{"formula": "hydroxylated anatase TiO₂ (001) facet with 4.7 singly coordinated OH groups per nm²", "case": "surface O atom (bonded to Ti; accepting an H bond from N, accepting an H bond from O; 0.2 Å below the adsorbate-free surface's top heavy atom) beside reacted SiMe2(NMe2)2 (turned into C6H19N2Si (with H from the slab, with no bond to the surface)), surface coverage 0.78 nm⁻²", "xc": "r2SCAN+rVV10", "remark": "the real surface's full reconstruction is left out; other products may be lower", "bond length O-Ti [Å]": 1.71, "hydrogen-bond length from H to its acceptor (accepted from O) [Å]": 1.50, "hydrogen-bond length from H to its acceptor (accepted from N) [Å]": 1.52}
{"formula": "a regular O atom near the interface of amorphous HfO2 on amorphous In2O3", "case": "6.5 Å into the amorphous In2O3 from interface 2, total charge +1, reaction: O-H → H on another O, sought towards the channel's middle", "xc": "HISS", "remark": "one path at one site in one model; may include a change elsewhere in the stack; the start is hardly a minimum; not checked against measurements", "forward barrier [eV]": 0.01, "reaction energy (final less initial state) [eV]": -1.25}
{"formula": "Y₂B₃C₂", "sg": "Cmmm", "case": "relaxed using the r2SCAN functional, a the shortest axis and b the longest", "xc": "r2SCAN + Boltzmann transport with a constant relaxation time", "remark": "this method missed its lab check on Hall coefficients for a constant mean free path; a component's sign depends on the scattering that is assumed", "ordinary weak-field Hall coefficient at 295 K (negative if electron-like) (field along a) [×10⁻¹⁰ m³/C]": 0.618, "ordinary weak-field Hall coefficient at 295 K (negative if electron-like) (field along b) [×10⁻¹⁰ m³/C]": -0.732, "ordinary weak-field Hall coefficient at 295 K (negative if electron-like) (field along c) [×10⁻¹⁰ m³/C]": 4.63, "ordinary weak-field Hall coefficient at 295 K (negative if electron-like) (averaged over directions) [×10⁻¹⁰ m³/C]": 1.51}
{"formula": "reaction MoOCl4(g) + 4 SiHCl3(g) + 3 H2(g) → MoSi2(s) + SiCl4(g) + SiCl3OH(g) + 9 HCl(g)", "xc": "ωB97M(2) with measured sublimation enthalpies and rev-vdW-DF2's formation energy of the solid", "remark": "the same calculation in ωB97M-V missed its lab check", "reaction enthalpy at 298 K [eV]": 0.86}
{"formula": "gas-phase dissociative ionization e⁻ + Te(iPr)F → Te(iPr) + F⁺ + 2 e⁻", "xc": "B2GP-PLYP-D3(BJ)//ωB97X-D3(BJ)", "remark": "not checked against measurements; a structure keeps a stray imaginary mode", "thermochemical threshold energy at 0 K [eV]": 20.89}
{"formula": "Si(100)-(2×1):H,NH₂ (one of each per dimer, NH₂ at the same end of every dimer in a row)", "case": "band of the wag of NH2 bonded to Si (mixed with the Si-N stretch of NH2 bonded to Si; 4 modes per cell) at the reacting site before the step N-H* + MoO2Cl2 → N-MoO2Cl* + HCl, A_cell = 1.2 nm²", "xc": "r2SCAN+rVV10", "remark": "not checked against measurements; this method's intensities are noisy on Si and Ge, and weak ones by twofold or more", "infrared intensity (per cell, field normal to the surface) [km/mol]": 180}
{"formula": "the gas-phase ligand exchange WOCl4 + Al(CH3)3 → WO(CH3)Cl3 + Al(CH3)2Cl", "xc": "ωB97X-D3(BJ)", "reaction entropy at 298 K and 1 bar [J/(mol K)]": 13.5, "zero-point contribution to the reaction enthalpy [kJ/mol]": 4.8}
{"formula": "the reaction RhCl(PF3)* → RhCl* + PF3* on Si-terminated MnP-type RhSi(011) (axes b < a < c)", "xc": "harmonic transition-state theory on rev-vdW-DF2", "remark": "this method missed its lab check on barriers; a much lower path may exist", "log10 of the forward rate constant in s⁻¹ (200 °C)": -3.5, "log10 of the forward rate constant in s⁻¹ (300 °C)": -0.7, "log10 of the forward rate constant in s⁻¹ (400 °C)": 1.2, "log10 of the backward rate constant in s⁻¹ (300 °C, per site at unit coverages)": 3.6}
{"formula": "bare ruthenium(0001)", "case": "reaction Ru(dmbd)(CO)3 → Ru(dmbd)(CO)2* + CO* (Ru(dmbd)(CO)3 = tricarbonyl(2,3-dimethylbutadiene)ruthenium) at a full inhibitor layer of butylphosphonic acid (bound by BuPO3H2 → PC4H10O3* + ½ H2; 5.7 per nm²), 1.57 nm² supercell, gas pressure 10 Pa", "xc": "transition-state theory on rev-vdW-DF2//r2SCAN+rVV10", "remark": "not checked against measurements; a surface atom is drawn up, over an unknown barrier; from a constrained structure, not a true saddle; includes a rearrangement of the surface; other bonds change too; the final products' energy is unknown; the reference layer relaxed to a lower form; the top may be a constrained point on the way into the layer; with estimated vibrations", "log10 of the net rate per site in s⁻¹, ignoring competing reactions (150 °C)": -68.6, "log10 of the net rate per site in s⁻¹, ignoring competing reactions (250 °C)": -56.0, "log10 of the net rate per site in s⁻¹, ignoring competing reactions (350 °C)": -47.5}
{"formula": "O_i in a-Ga-Zn-O (Ga:Zn = 2:1)", "case": "at a site where it rests at charge 0 as a peroxide ion, with O bonded to Ga at 1.89 Å, Zn at 2.10 Å, and O bonded to Ga at 1.95 Å, Zn at 2.16 Å, Zn at 2.22 Å", "xc": "HSE06 (relaxed in HSE06)", "remark": "a learned potential made the glass; not checked against measurements, and a related check on crystals missed; one site in one model; includes a lasting rearrangement of the glass", "transition level below conduction band (0/-1) [eV]": 1.25, "transition level below conduction band (-1/-2) [eV]": 2.19, "transition level above valence band (0/-2) [eV]": 1.62, "transition level above valence band (0/-1) [eV]": 2.09, "transition level above valence band (-1/-2) [eV]": 1.15}
{"formula": "α-cristobalite SiO₂ (101) with silanol number αOH = 4.9 nm⁻² (single silanols)", "case": "C atom (in C6H20HfN3O3Sn; bonded to 3 H and N; C-N 1.45 Å; one of 4 alike) of the adsorbed product of the step Sn-O-H* + Hf(NMe2)4 → Sn-O-Hf(NMe2)3* + HNMe2 (earlier: SnCl4 binds at O-H and loses Cl as HCl, then H2O replaces the grafted group's Cl with OH, releasing HCl (three times)), surface coverage 0.61 nm⁻²", "xc": "r2SCAN ΔSCF on r2SCAN+rVV10 geometries", "remark": "its lab check passed, but had no case like this; the product may have lower forms", "core-level C 1s binding energy (from the vacuum level of the adsorbate-free surface, calibrated to one measured line) [eV]": 291.08}
{"formula": "adsorbed cobalt cluster of 4 atoms on the clean Ti-terminated TiN(111) surface", "case": "minimum-energy configuration found, non-reacted with the surface", "xc": "GGA-PBEsol", "remark": "the same calculation in r2SCAN+rVV10 missed its lab check; the slab's magnetism may be an artefact", "energy per atom relative to the bulk metal [eV]": 0.47, "binding energy per atom against free atoms (positive if bound) [eV]": 5.35, "energy to split into adsorbed clusters of 2 and 2 atoms [eV]": 0.40}
{"formula": "the reaction HCO* → CO* + H* on Al-terminated θ-CuAl2(001)", "xc": "RPBE//rev-vdW-DF2", "activation barrier from the adsorbed reactant [eV]": 1.38}
{"formula": "single Bi adatom on a free-standing pristine InSe monolayer", "xc": "rev-vdW-DF2 on r2SCAN+rVV10 geometries", "remark": "not checked against measurements; assumes that the spin changes freely", "barrier to pass through the sheet from where it lands [eV]": 1.31}
{"formula": "Y,Ti-codoped m-Hf₀.₅Zr₀.₅O₂ (P21/c), 12.5% Y and 6.25% Ti per cation site, compensating V_O on 3.12% of O sites", "case": "stress-free, Hf₁₃Zr₁₃Y₄Ti₂O₆₂ SQS supercell, one configuration", "xc": "DFT-LDA", "remark": "not checked against measurements", "mean optical permittivity": 5.06}
{"formula": "AlScAg₂", "sg": "Fm3̄m", "case": "DFT-r2SCAN optimised crystal structure", "xc": "HSE06 hybrid DFT", "ballistic conductance per area (across the (001) plane) [×10¹⁵ S/m²]": 0.483, "ballistic conductance per area (across the (110) plane) [×10¹⁵ S/m²]": 0.499, "ballistic conductance per area (across the (111) plane) [×10¹⁵ S/m²]": 0.532}
{"formula": "reaction C₂H₃(g) + e⁻ → CH₂⁻(g) + CH(g)", "case": "parent molecule: vinyl radical", "xc": "CCSD(T)//ωB97X-D3(BJ)", "remark": "not checked against measurements", "thermochemical threshold energy at 0 K [eV]": 6.35}
{"formula": "Si(OH)F₂-CH₃ in water", "case": "before the bond indicated by the dash is attacked", "xc": "ωB97M-V/SMD//B3LYP-D4", "Si-C Wiberg bond order (bond to the leaving group)": 0.84, "intrinsic atomic orbital charge on the central Si [e]": 1.98, "intrinsic atomic orbital charge on the leaving C [e]": -0.96, "HOMO energy [eV]": -12.235, "LUMO energy (may be a diffuse state) [eV]": 0.772}
{"formula": "Lu₄B₃C₄", "sg": "P1̄", "case": "r2SCAN-relaxed structure, a < b < c", "xc": "r2SCAN + SOC + Boltzmann transport with a constant mean free path", "remark": "not checked against measurements", "transverse orbital magnetoresistance Δρ/ρ (averaged over three axes, with field times mean free path at 100 T nm) [%]": 1.2, "transverse orbital magnetoresistance Δρ/ρ (averaged over three axes, with field times mean free path at 1000 T nm) [%]": 42, "longitudinal orbital magnetoresistance Δρ/ρ (averaged over three axes, with field times mean free path at 100 T nm) [%]": 0.59, "longitudinal orbital magnetoresistance Δρ/ρ (averaged over three axes, with field times mean free path at 1000 T nm) [%]": 18}
{"formula": "amorphous In-Ga-Zn oxide (In:Ga:Zn = 2:1:2)", "case": "O atom (bonded to 2 In, 1 Ga and 1 Zn; 3.15 Å from the defect) at interstitial H (charge -1; as H on metal; nearest metals In at 1.8 Å, In at 2.0 Å, In at 3.0 Å, Ga at 3.0 Å and Zn at 3.2 Å)", "xc": "r2SCAN meta-GGA", "remark": "such values missed their lab check; a learned potential made the glass; usually not the lowest form at this charge", "quadrupole coupling C_Q of ¹⁷O [MHz]": -1.47, "field-gradient asymmetry η": 0.44}
{"formula": "CH₂OH adsorbed on the Mo(111) surface", "xc": "rev-vdW-DF2", "remark": "this method missed its lab check", "formation energy (against CH4(g), H2O(g) and H2(g)) [eV]": 0.50}
{"formula": "H_i in a-In-Zn-O (In:Zn = 1:5)", "xc": "HSE06 (relaxed in HSE06)", "remark": "a learned potential made the glass; not checked against measurements; only 9 of 24 sites gave a value; a larger cell would probably lower r2SCAN's barrier at most sites", "standard deviation over sites of the lowest single-hop barrier (charge -1, from H on metal to a hydroxyl) [eV]": 0.21}
{"formula": "amorphous In-Ga-Zn oxide (In:Ga:Zn = 2:1:1)", "case": "Zn atom (bonded to 4 O at 1.89 to 2.05 Å), defect-free, quenched sample 7", "xc": "r2SCAN with semicore states", "remark": "such values missed their lab check; a learned potential made the glass", "quadrupole coupling C_Q of ⁶⁷Zn [MHz]": 24.4}
{"formula": "bare tungsten(110)", "case": "reaction Hf(NEtMe)4 → Hf(NEtMe)3* + NEtMe* (Hf(NEtMe)4 = tetrakis(ethylmethylamido)hafnium) at a full inhibitor layer of butanal (bound by butanal → C4H7O* + ½ H2; 4.0 per nm²), less one molecule per cell,, 1.48 nm² supercell, gas pressure 10 Pa", "xc": "transition-state theory on r2SCAN+rVV10", "remark": "not checked against measurements; from a constrained structure, not a true saddle; with estimated vibrations", "log10 of the prefactor of the reaction from the adsorbed state in s⁻¹ (250 °C)": 9.6, "log10 of the rate constant of the reaction from the adsorbed state in s⁻¹ (250 °C)": -22.5}
{"formula": "fluorinated wurtzite ZnO(10-10), with 11.9 F per nm²", "case": "ligand transfer F* + AlH(CH3)2 → H* + AlF(CH3)2, which hands H to a top Zn atom (originally bonded to 4 F and 1 O), 1.34 nm² cell", "xc": "rev-vdW-DF2//r2SCAN+rVV10", "remark": "r2SCAN+rVV10 missed its lab check on barriers; a lower path may exist; the surface is metastable, as it has a lower form", "activation barrier (from the adsorbed state) [eV]": 0.41, "transition-state energy (relative to the separated reactants) [eV]": -1.39, "reverse barrier (from the adsorbed products) [eV]": 1.05, "overall barrier (largest rise from any state to a later one, desorption included) [eV]": 1.57}
{"formula": "BaZrO₃ with the perovskite structure", "case": "pseudomorphic (111) layer, equibiaxial strain -2%, crystal symmetry P1̄, pseudocubic axis convention a ≤ b ≤ c", "xc": "DFT-LDA", "remark": "not checked against measurements", "lattice constant a [Å]": 4.102, "lattice constant b [Å]": 4.118, "lattice constant c [Å]": 4.123, "volume per formula unit [Å³]": 69.59, "mean bond angle at the anions that join octahedra [degrees]": 168.3, "largest deviation of a cell angle from 90° [degrees]": 1.6}
{"formula": "zinc-blende InP", "sg": "F4̄3m", "case": "hydrogen atom occupying a phosphorus lattice site, zero net charge, vacancy-interstitial-type complex with hydrogen off-center, concentration 1x10^20 cm^-3", "xc": "r2SCAN + T-matrix and Boltzmann transport", "remark": "this method missed its lab check", "lattice thermal conductivity at 300 K (with only the defect's mass change) [W/(m K)]": 56.7, "lattice thermal conductivity at 300 K (with only the defect's force-constant change) [W/(m K)]": 17.0}
{"formula": "Ta", "sg": "Im-3m", "case": "Mo migration by the vacancy mechanism, path: the lowest for long-range travel, on Ta's site, paired with a vacancy of Ta", "xc": "GGA-PBEsol", "remark": "this method missed its lab check", "migration barrier at a hydrostatic volume change of -1.5% [eV]": 1.310, "migration barrier at a hydrostatic volume change of +1.5% [eV]": 1.275, "migration barrier at -2% biaxial strain in the (110) plane in the most favourable orientation [eV]": 1.272, "migration barrier at +2% biaxial strain in the (110) plane in the most favourable orientation [eV]": 1.199, "migration barrier at -1% strain under uniaxial stress along [100] in the most favourable orientation [eV]": 1.300, "migration barrier at +1% strain under uniaxial stress along [100] in the most favourable orientation [eV]": 1.289}
{"formula": "InGaZnO₄ in a low-density amorphous state at 5.24 g/cm³", "case": "Zn atom (bonded to 4 O; 3.20 Å from the defect) at an O vacancy holding one H (charge +1; as H on metal; the missing O was bonded to 1 In, 1 Ga and 1 Zn; nearest metals Zn at 1.8 Å, In at 2.0 Å, Ga at 2.8 Å, Zn at 3.0 Å and Zn at 3.3 Å)", "xc": "LAK on r2SCAN geometries", "remark": "such values missed their lab check; a learned potential made the glass; the structure isn't a minimum in HSE06", "quadrupole coupling C_Q of ⁶⁷Zn [MHz]": 21.5}
{"formula": "homogeneous gas-phase protolytic reaction between Ga(C₂H₅)₃ and CH₃OH producing Ga(C₂H₅)₂(CH₃O) and C₂H₆", "xc": "ωB97X-D3(BJ)", "activation entropy at 298 K and 1 bar (from separated reactants, singlet path) [J/(mol K)]": -170.6, "zero-point contribution to the activation enthalpy (from separated reactants, singlet path) [kJ/mol]": -2.8}
{"formula": "bimolecular gas-phase exchange GaF₃ + BCl₃ → GaClF₂ + BCl₂F", "xc": "ωB97M-V//ωB97X-D3(BJ)", "remark": "not checked against measurements", "reaction enthalpy at 298 K [kJ/mol]": -96.2, "Gibbs energy of reaction at 100 °C and 1 bar [kJ/mol]": -102.8, "Gibbs energy of reaction at 200 °C and 1 bar [kJ/mol]": -104.5, "Gibbs energy of reaction at 300 °C and 1 bar [kJ/mol]": -106.1, "Gibbs energy of reaction at 400 °C and 1 bar [kJ/mol]": -107.7}
{"formula": "a C dangling bond (backed by three Si) near the interface of SiO2 on the polar faces of 4H-SiC", "case": "0.9 Å into the 4H-SiC from interface 2, the C face, (000-1), of 4H-SiC against SiO2", "xc": "HSE06 hybrid DFT", "remark": "one site in one model; one charge is only metastable; this method failed its lab check", "vertical level above valence band of 4H-SiC (charge +1 to 0) [eV]": 0.31, "relaxation energy after the vertical transition (charge +1 to 0) [eV]": 0.45, "mass-weighted displacement ΔQ between the charge states (+1/0) [amu^½ Å]": 1.1}